DFT results

According to PBEsol, the (010) surface of orthorhombic Ga$_2$AlP$_2$As (Imm2) (film thickness 7.8 Å) has a surface energy σ of 0.8 J m⁻².

At the r2SCAN level, the (100) surface of orthorhombic BaH$_2$ (Pnma) (film thickness 6.6 Å) shows a surface energy σ of 0.4 J m⁻².

According to r2SCAN, the (11$\bar{2}$0) surface of trigonal GaAl$_2$Sb$_3$ (P3m1) (film thickness 8.7 Å) has a surface energy σ of 0.6 J m⁻².

According to PBE+D4, the (110) surface of cubic LiH (Fm$\bar{3}$m) (film thickness 7.0 Å) has a surface energy σ of 0.9 J m⁻².

At the r2SCAN+rVV10 level, the (010) surface of β-NaFeO2-type LiInSe$_2$ (film thickness 17.1 Å) shows a surface energy σ of 0.5 J m⁻².

At the SevenNet-0 (machine-learned potential) level, the (100) surface of monoclinic Mg$_2$Ti$_3$O$_8$ (C2/m) (film thickness 4.9 Å) shows a surface energy σ of 0.8 J m⁻².

At the r2SCAN+SOC level, the (100) surface of tetragonal HfZrCu (I4mm) (film thickness 7.9 Å) (remark: doubtful: it includes the strain energy of another functional's geometry) shows a surface energy σ of 2.1 J m⁻².

According to PET-OMAD-S (machine-learned potential), the (11-20) surface of S (Pm-3m) (12.5 Å film) has a surface energy σ of 0.3 J m⁻².